Simulation summary

V_As–H complex near the Al2O3/cation-terminated In0.5Ga0.5As(001) interface, distance into In0.5Ga0.5As from interface 1: 7.9 Å (upper cation-terminated (001) face of In0.5Ga0.5As, Al2O3 overlayer) by HISS (remark: one site in one model; the same calculation in HSE06 missed its lab check) → (+2/0) charge transition level above the VBM of In0.5Ga0.5As 0.29 eV